DFT results

* gas-phase DEA channel GaH(OH) + e⁻ → GaH⁻ + OH: r²SCAN-D4//ωB97X-D3(BJ) (remark: not checked against measurements) thermochemical threshold energy at 0 K 2.79 eV
* NC4H8⁻ + GeCl3 fragmentation channel in DEA to gaseous GeCl3(NC4H8), ligand: pyrrolidino: r²SCAN-D4//ωB97X-D3(BJ) (remark: not checked against measurements) thermochemical threshold energy at 0 K 2.27 eV
* gas-phase dissociative electron attachment e⁻ + MoO2Cl(NEtMe) → MoO2Cl + NEtMe⁻: PBE0-D3(BJ)//ωB97X-D3(BJ) (remark: not checked against measurements) thermochemical threshold energy at 0 K 3.11 eV
* gas-phase dissociative electron attachment e⁻ + GeCl(NMe2)2 → Ge(NMe2)2⁻ + Cl: ωB97M-V//ωB97X-D3(BJ) (remark: not checked against measurements) thermochemical threshold energy at 0 K 2.17 eV
* gas-phase electron-impact dissociative ionization e + CClBr2I → CClBrI⁺ + Br + 2e: ωB97M-V//ωB97X-D3(BJ) thermochemical threshold energy at 0 K 9.92 eV
* gas-phase ion-pair formation e⁻ + Sr(C5Me5)2 → Sr(C5Me5)⁺ + C5Me5⁻ + e⁻: B2GP-PLYP-D3(BJ)//ωB97X-D3(BJ) (remark: not checked against measurements) thermochemical threshold energy at 0 K 6.90 eV
* the gas-phase dissociative electron attachment e⁻ + ZnEt(NiPr2) → ZnEt + NiPr2⁻: r²SCAN-D4//ωB97X-D3(BJ) (remark: not checked against measurements) thermochemical threshold energy at 0 K 2.20 eV
* OH⁻ + Al(OH) fragmentation channel in DEA to gaseous Al(OH)2: CCSD(T)//ωB97X-D3(BJ) (remark: not checked against measurements) thermochemical threshold energy at 0 K 1.58 eV
* the gas-phase dissociative electron attachment e⁻ + FeCpEt(CO) → FeCpEt⁻ + CO: ωB97M-V//ωB97X-D3(BJ) (remark: not checked against measurements; far from the other functionals; a ground state's spin is unsure) thermochemical threshold energy at 0 K -0.08 eV
* gas-phase dissociative ionization e⁻ + Rh(allyl)(CO) → Rh(allyl) + CO⁺ + 2 e⁻: B2GP-PLYP-D3(BJ)//ωB97X-D3(BJ) (remark: not checked against measurements) thermochemical threshold energy at 0 K 16.14 eV
* dissociative electron capture by gaseous ZrFCl2 to give ZrCl2⁻ and atomic fluorine: r²SCAN-D4//ωB97X-D3(BJ) (remark: not checked against measurements) thermochemical threshold energy at 0 K 5.50 eV
* polar dissociation of an isolated SF3Cl molecule to SF3⁺ and Cl⁻ by electron impact: CCSD(T)//ωB97X-D3(BJ) (remark: not checked against measurements) thermochemical threshold energy at 0 K 7.07 eV
* polar dissociation of an isolated TaOI molecule to TaI⁺ and O⁻ by electron impact: B2GP-PLYP-D3(BJ)//ωB97X-D3(BJ) (remark: not checked against measurements; a ground state's spin is unsure) thermochemical threshold energy at 0 K 14.00 eV
* electron ionization of gaseous SiH3(NCO) with neutral loss of SiH3 to leave NCO⁺ and 2 free electrons: CCSD(T)//ωB97X-D3(BJ) (remark: not checked against measurements) thermochemical threshold energy at 0 K 16.64 eV
* gas-phase dissociative ionization e⁻ + acnac → CH3NCCHC(O)CH3 + CH3⁺ + 2 e⁻, parent molecule: the neutral radical of the 4-methylamino-3-penten-2-onato ligand: PBE0-D3(BJ)//ωB97X-D3(BJ) (remark: not checked against measurements) thermochemical threshold energy at 0 K 11.68 eV
* dissociative electron capture by gaseous GeHCl2 to give GeHCl⁻ and atomic chlorine: B2GP-PLYP-D3(BJ)//ωB97X-D3(BJ) (remark: not checked against measurements) thermochemical threshold energy at 0 K 1.32 eV